r2SCAN run on Rb3(AsF6)Cl2 (C2/m) finished: nearest-neighbour As–F distance = 1.74 Å, nearest-neighbour Rb–F distance = 3.01 Å, nearest-neighbour Rb–Cl distance = 3.09 Å
r2SCAN+rVV10 run on Li3La2PaSe6 (C2/m) finished: nearest-neighbour Li–Se distance = 2.79 Å, nearest-neighbour Pa–Se distance = 2.89 Å, nearest-neighbour La–Se distance = 3.00 Å
r2SCAN run on Ca2HfRh5Si2 (P4/mbm) finished: nearest-neighbour Rh–Si distance = 2.38 Å, nearest-neighbour Hf–Rh distance = 2.80 Å, nearest-neighbour Ca–Si distance = 2.86 Å
r2SCAN run on RaPtTeO6 (P312) finished: nearest-neighbour Te–O distance = 1.95 Å, nearest-neighbour Pt–O distance = 2.02 Å, nearest-neighbour Ra–O distance = 2.75 Å